## CdAs₂ in I4₁22
r2SCAN results
shear modulus: 22 GPa
Young's modulus: 56 GPa

## ordered AuCd₀.₇₅Zn₀.₂₅ in P4/mmm
r2SCAN results
bulk modulus: 111 GPa